Compound & Space group & Case & Functional & Remark & Fluorine adsorption energy ΔE$_{ads}$ per adatom (referenced to ½ F$_2$, negative if favorable, without zero-point correction) [eV] \\
\hline
CuAl$_2$ & I4/mcm & freestanding 3.11 nm (110) film, 29-layer slab, Al-terminated on both sides, outermost Al–Al interlayer spacing 1.35 Å before relaxation, ordered F adlayer on the top surface at 4.9 atoms/nm² & PBEsol on rescaled r2SCAN geometries & not checked against measurements & -4.58 \\
NiSi & Pnma & freestanding 1.11 nm (001) film, 16 atomic layers, Si termination top and bottom, bulk-truncated d$_{12}$(Si–Ni) = 0.59 Å, ordered F adatoms (5.9 nm⁻²) on the top face only & RPBE on rescaled r2SCAN geometries & not checked against measurements & -4.24 \\